Formula & Symmetry & Theory & Density of states within about 0.2 eV of the Fermi level [states/eV per atom] & Shear modulus (Hill average) [GPa] & Young's modulus (Hill average) [GPa] & Elastic constant C11 [GPa] & Elastic constant C12 [GPa] & Elastic constant C13 [GPa] \\
\hline
hexagonal IrRhCu$_6$ & P$\bar{6}$m2 & DFT (PBEsol) & 0.901 & 38.98 & 109.9 & 258.2 & 220.4 & 132.0 \\